DFT results

Compound & Space group & Functional & Result \\
\hline
Ca3Au2Bi2 & Cmmm & HSE06 hybrid DFT & calculated E_gap 0.00 eV \\
BaZrN2 & P4/nmm & r2SCAN meta-GGA & rigidity modulus 42 GPa; modulus of elasticity in tension 113 GPa \\
GdCu5Al7 & Imm2 & r2SCAN meta-GGA & calculated E_gap 0.00 eV \\
NiIn2O4 & Imma & HSE06 hybrid DFT & calculated minimum direct band gap 1.99 eV; D_calc 6.74 g/cm^3; decomposition energy (negative if stable) 35 meV atom⁻¹ \\